PET-OMat-S (machine-learned potential) gives the neutral Hᵢ defect in monoclinic NbW₅Mo₂ [C2/m, monoclinic] (24-atom host supercell, chemical potentials taken from the elemental phases) a formation energy of 0.5 eV.

GGA-PBEsol gives the neutral Oᵢ defect in monoclinic NaAlPO₄F [C2/c, monoclinic] (48-atom host supercell, chemical potentials taken from the elemental phases) a formation energy of 2.2 eV.

r²SCAN+D3(BJ) gives the neutral Sb_{Te} defect (3-fold site) in rhombohedral BiSb₂Te₄ [R3̄m, rhombohedral] (28-atom host supercell, chemical potentials taken from the elemental phases) a formation energy of -0.1 eV.

GAM gives the neutral V_{Zn} defect in a sheet of YZnPS (32-atom host supercell, chemical potentials taken from the elemental phases) a formation energy of 1.9 eV.